Computed values

CuCNS [P63mc], Ga substituting for Cu, 1 in 8 by GGA-PBEsol → ΔE_sub 0.9 eV
Zr-Ti-Sn compound ZrTiSn, thin film exposing the (001) face, ≈8-Å-thick layer, indices in the ordered crystal's lattice basis by r²SCAN → density of states within about 0.2 eV of the Fermi energy 0.856 states/eV per atom, electron spin polarization in an energy window around E_F 12.50 %, maximum local spin moment 0.830 Bohr magnetons